First-principles data

compound, symmetry, method, calculated band gap Eg [eV]
Ge2 Se1, No. 63, HSE06 hybrid DFT, 0.00
CuCdGaS3, I-42d, HSE06 hybrid DFT, 1.85
Cs2CuNbS4, Fddd, HSE06 hybrid DFT, 2.98
Co1 Pd15 Se32, No. 2, HSE06 hybrid DFT, 0.63